Calculated properties

We ran ωB97X-D3(BJ) on the reactant complex of the gas-phase ligand exchange TiCpCl3 + AlCl3 → TiCl4 + AlCpCl2 (S = 0) and found that its Al–C distance (bond formed in the reaction) is 3.69 Å and its MBO of the Al–C bond that forms in the reaction is 0.00. We ran ωB97X-D3(BJ) on gaseous AlMe2(NC4H8)⁻ (doublet, anion of: dimethyl(pyrrolidino)aluminium) (remark: the ion is at best metastable) and found that its centre-to-ligand Al–C distance is 2.003 Å, its Al–N distance is 1.853 Å, its C–Al–C angle is 114 degrees and its C–Al–N angle is 109 degrees. When an intermediate of the gas-phase ligand exchange Rh(EtCp)(CO)2 + AlCl3 → RhCl(CO)2 + Al(EtCp)Cl2 (2S+1 = 1, both reactant-side and product-side bonds present) is calculated with ωB97X-D3(BJ), the Al–C distance (bond formed in the reaction) is 2.02 Å and the MBO of the Al–C bond that forms in the reaction is 0.95. We ran ωB97X-D3(BJ) on the gas-phase TS for protolytic formation of Al(C₂H₅)F₂ from Al(C₂H₅)₂F and HF with release of C₂H₆ (singlet reaction channel) and found that its r_Al–C (breaking bond) is 2.04 Å, its Mayer bond order (MBO) of the Al–C bond being broken is 0.81, its r_H–F (breaking bond) is 1.03 Å, its Mayer bond order (MBO) of the H–F bond being broken is 0.65, its Al···F separation in the nascent bond is 1.97 Å and its MBO(Al···F) for the bond being formed is 0.43. We ran ωB97X-D3(BJ) on the gas-phase formation of AlH₃ and C₂H₆ from AlH₂(C₂H₅) and H₂ by protonolysis and found that its bond length r(Al–C) (reactant 1, reacting bond) is 1.95 Å, its Mayer's bond order for the reacting aluminum-carbon bond in the first-listed reactant is 1.03, its Hirshfeld atomic charge on aluminum in reactant 1 is 0.51 e, its H–H distance of the second reactant's reacting bond is 0.76 Å and its order of the reacting hydrogen-hydrogen bond in the second reactant from Mayer analysis is 1.00. We ran ωB97X-D3(BJ) on the precursor complex in the gas-phase ligand metathesis of BH(CH₃)₂ with AlH₃ giving BH₂CH₃ and AlH₂(CH₃) (S = 0) and found that its Al–C distance (bond formed in the reaction) is 3.29 Å and its MBO of the Al–C bond that forms in the reaction is 0.00. When the gas-phase formation of AlH₂(C₂H₅) and C₂H₆ from AlH(C₂H₅)₂ and H₂ by protonolysis is calculated with ωB97X-D3(BJ), the bond length r(Al–C) (reactant 1, reacting bond) is 1.96 Å, the Mayer's bond order for the reacting aluminum-carbon bond in the first-listed reactant is 1.03, the Hirshfeld atomic charge on aluminum in reactant 1 is 0.54 e, the H–H distance of the second reactant's reacting bond is 0.76 Å and the order of the reacting hydrogen-hydrogen bond in the second reactant from Mayer analysis is 1.00. When the post-reactive complex for GaH(CH₃)₂ + AlH₃ → GaH₂(CH₃) + AlH₂(CH₃) (ligand exchange, gas phase) (S = 0) is calculated with ωB97X-D3(BJ), the Al–C distance (bond formed in the reaction) is 1.95 Å and the MBO of the Al–C bond that forms in the reaction is 1.10.